* TiMnCoGa (F-43m), neutral Co-on-Ti antisite, 32-atom cell: PBEsol near-Fermi-level density of states (DOS, window half-width ≈ 0.4 eV) 1.053 states/eV per atom, spin polarization near the Fermi level -47.92 %, total magnetization of the cell 6.853 μB, highest spin magnetic moment among all atomic sites 1.024 μB
* NiCuIn3 (P3m1), neutral In vacancy (next to 3 Cu, 6 In and 2 Ni), 30-atom cell: HSE06 (remark: doubtful) near-Fermi-level density of states (DOS, window half-width ≈ 0.4 eV) 0.247 states/eV per atom